Computed values

* gas-phase reaction [Ga(OtBu)]2 → 2 Ga(OtBu): ωB97M(2)//PBE0-D3(BJ) (remark: not checked against measurements) dissociation enthalpy at 298 K 114.8 kJ mol⁻¹
* gas-phase reaction [ZnMeCl]2 → 2 ZnMeCl: PBE0-D3(BJ) (remark: not checked against measurements) dissociation enthalpy at 298 K 65.7 kJ mol⁻¹, ΔS of reaction at T = 298 K and p = 1 bar 115 J/(mol K)
* gas-phase reaction [Mo(NEtMe)4]2 → 2 Mo(NEtMe)4: ωB97M(2)//PBE0-D3(BJ) (remark: not checked against measurements; the dimer is a loose pair) dissociation enthalpy at 298 K 27.8 kJ mol⁻¹
* gas-phase reaction [Nb(OMe)5]2 → 2 Nb(OMe)5: ωB97M-V//PBE0-D3(BJ) (remark: not checked against measurements) dissociation enthalpy at 298 K 147.2 kJ mol⁻¹, reaction free energy at 298 K and 1 bar 75 kJ mol⁻¹, reaction free energy at 500 K and 1 bar 27 kJ mol⁻¹, reaction free energy at 700 K and 1 bar -19 kJ mol⁻¹
* gas-phase reaction [BCl2(OH)]2 → 2 BCl2(OH): ωB97M(2)//PBE0-D3(BJ) (remark: not checked against measurements; the dimer is a loose pair) dissociation enthalpy at 298 K 21.7 kJ mol⁻¹
* gas-phase reaction [La(OSiMe3)3]2 → 2 La(OSiMe3)3: r²SCAN-D4//PBE0-D3(BJ) (remark: not checked against measurements) dissociation enthalpy at 298 K 233.3 kJ mol⁻¹
* gas-phase reaction [LuH3]2 → 2 LuH3: ωB97M-V//PBE0-D3(BJ) (remark: not checked against measurements) dissociation enthalpy at 298 K 245.2 kJ mol⁻¹, reaction free energy at 298 K and 1 bar 188 kJ mol⁻¹, reaction free energy at 500 K and 1 bar 149 kJ mol⁻¹, reaction free energy at 700 K and 1 bar 110 kJ mol⁻¹
* the gas-phase reaction Hf2Br8 → 2 HfBr4: ωB97M(2)//PBE0-D3(BJ) (remark: not checked against measurements) enthalpy of dissociation at 298 K 32.7 kJ mol⁻¹